First-principles data

| Crystal | Symmetry | Theory | Effective mass of electrons [m_e] |
|---|---|---|---|
| CsAcO2 | P63/mmc, #194 | DFT-r2SCAN | 0.57 |